{"compound": "TiNb₂Pt", "space_group": "Ama2", "method": "r2SCAN", "width of the hyperbolic frequency range [eV]": 0.00, "interband ε2 averaged over 800–2500 nm": 62}